Calculated properties

## LaSbP2 (Cm, No. 8)
PBEsol results
remark: without LO-TO splitting
maximum zone-center phonon frequency (no LO-TO splitting): 317 1/cm

## YScAl2N4 (R3m)
PBEsol results
remark: without LO-TO splitting
maximum zone-center phonon frequency (no LO-TO splitting): 704 1/cm